Within vdW-DF2, the (100) surface of YNbSi (I4/mmm) (3.9 Å film) is found to have a DOS near E$_{F}$ (about ±0.2 eV) of 1.304 states/eV per atom. Within MACE-MPA-0 (machine-learned potential), Pb2SiGeO6 (Fm-3m) is found to have a ΔE$_{f}$ of -1.67 eV per atom.